Compound & Symmetry & Case & Theory & Remark & Surface energy per unit area [J/m2] \\
\hline
AlC3Ti2W2 & P63/mmc & (0001) facet & DFT (r2SCAN) & - & 2.44 \\
K2Nb5O9 & P4/mmm & (001) facet & DFT (r2SCAN) & - & 0.95 \\
Ni7Sn6Zr6 & C222 & (101) facet & DFT (r2SCAN) & - & 1.88 \\
C4Cs6Pd3 & R-3 & (11-20) facet & DFT (r2SCAN) & - & 0.24 \\
Ag4Ga3Sc8Sn & P4/mmm & (100) facet & DFT (r2SCAN) & - & 1.52 \\
CaO2Sr & P4/mmm & (110) facet & DFT (r2SCAN) & - & 0.61 \\
NZr3 & P6322 & (30-31) facet & DFT (LDA) & - & 2.23 \\
Ba4Sb2Te & Cc & (13-1) facet & r2SCAN+rVV10 & may be polar & 0.65 \\
Fe6Ga2N & Fm-3m & (100) surface & DFT (r2SCAN) & - & 1.71 \\
Cu3Mg & R3m & (01-12) facet & DFT (r2SCAN) & - & 1.41 \\
wurtzite-derived GeMnN2 & - & (110) facet & DFT (r2SCAN) & may be polar & 1.72 \\
CuPd(HCO3)(NO3)3 & P21 & (111) surface & r2SCAN+U+rVV10 & perhaps lowered by a distortion & 0.32 \\
AsBrZn2 & Pna21 & (010) facet & r2SCAN+rVV10 & - & 0.44 \\
Nb6Ni16Ge3As4 & R-3m & (0001) surface, no spin & DFT (r2SCAN) & - & 1.86 \\
Ba2HfN4Zr & P4/nmm & (100) facet & DFT (r2SCAN) & - & 1.09 \\
AuHg2 & P63/mmc & (0001) surface & r2SCAN+rVV10 & - & 0.39 \\